DFT results

Compound; Space group; Method; Result
K3PuO4(OH)2·2H2O; P21/c; r2SCAN+U; local magnetic moment on Pu 1.05 μB
LaMg₂CrN₄; #31; DFT (r2SCAN); local magnetic moment on Cr 0.82 μB
Mn₂PuS₄; #63; DFT (r2SCAN); "local magnetic moment on Mn 4.11 μB; local magnetic moment on Pu 4.68 μB"
V2Fe3Ni4; C2/m; DFT (r2SCAN); local magnetic moment on V -1.32 μB